DFT results

Crystal & Case & Functional & Remark & Result \\
\hline
bare Au(111) substrate & ordered monolayer of the sulfonic acid C18H38O3S (R-SO3H → RSO3* + ½ H2, R = octadecyl), 3.92 molecules/nm², 2 per cell & r2SCAN+rVV10 on rev-vdW-DF2 geometries & not checked against measurements; without the herringbone reconstruction & monolayer formation energy per molecule from the uncoated substrate and the vapor (negative values favorable) -1.69 eV; work function of the bare surface 5.30 eV \\
bare RuAl(110) & ordered monolayer of the thiol C18H38S (R-SH → RS* + ½ H2, R = octadecyl), 3.99 molecules per nm², 1 per cell & r2SCAN+rVV10 on rev-vdW-DF2 geometries & not checked against measurements; r2SCAN+rVV10's magnetism here may be an artefact & monolayer formation energy per molecule from the uncoated substrate and the vapor (negative values favorable) -3.77 eV; work function of the bare surface 4.81 eV \\
bare Al(111) substrate & ordered monolayer of the amine C6H7N (R-NH2 → RNH2*, R = phenyl), 4.15 molecules/nm², 2 per cell & BEEF-vdW on rev-vdW-DF2 geometries & not checked against measurements; a thicker slab binds a little more weakly; not every molecule is bonded to the surface & monolayer formation energy per molecule from the uncoated substrate and the vapor (negative values favorable) -0.60 eV \\
bare Rh(111) substrate & ordered monolayer of the phosphonic acid C7H9O3P (R-PO(OH)2 → RPO3H* + ½ H2, R = benzyl), 4.02 molecules/nm², 2 per cell & rev-vdW-DF2 & not checked against measurements & monolayer formation energy per molecule from the uncoated substrate and the vapor (negative values favorable) -1.81 eV; SAM formation energy per area vs the unfunctionalized surface and gas-phase precursor (favorable when negative) -7.3 eV/nm²; work function of the bare surface 5.45 eV \\
pristine (101) face of TiO2 in the anatase structure & ordered monolayer of the phosphonic acid C6H6F9O3P (R-PO(OH)2 → RPO3H* + H*, R = 1H,1H,2H,2H-perfluorohexyl, H* on a surface anion), 2.07 molecules/nm², 2 per cell & rev-vdW-DF2 & not checked against measurements & monolayer formation energy per molecule from the uncoated substrate and the vapor (negative values favorable) -2.56 eV; SAM formation energy per area vs the unfunctionalized surface and gas-phase precursor (favorable when negative) -5.3 eV/nm² \\
bare Pt(111) substrate & ordered monolayer of the phosphonic acid C6H6F9O3P (R-PO(OH)2 → RPO3H* + ½ H2, R = 1H,1H,2H,2H-perfluorohexyl), 2.5 molecules/nm², 1 per cell & rev-vdW-DF2 & not checked against measurements & monolayer formation energy per molecule from the uncoated substrate and the vapor (negative values favorable) -1.20 eV; SAM formation energy per area vs the unfunctionalized surface and gas-phase precursor (favorable when negative) -3.0 eV/nm²; work function of the bare surface 5.97 eV \\
adsorbate-free AlN(10-10) & ordered monolayer of the phosphonic acid C4H11O3P (R-PO(OH)2 → RPO3H* + H*, R = butyl, H* on a surface anion), 3.24 molecules/nm², 1 per cell & BEEF-vdW on rev-vdW-DF2 geometries & not checked against measurements; protons moved, so the layer isn't quite the equation's product & monolayer formation energy per molecule from the uncoated substrate and the vapor (negative values favorable) -6.36 eV \\
bare NiAl(110) & ordered monolayer of the phosphonic acid C11H26NO3P (R-PO(OH)2 → RPO3H* + ½ H2, R = 11-aminoundecyl), 4.33 molecules per nm², 1 per cell & r2SCAN+rVV10 on rev-vdW-DF2 geometries & not checked against measurements & monolayer formation energy per molecule from the uncoated substrate and the vapor (negative values favorable) -3.32 eV; work function of the bare surface 4.90 eV \\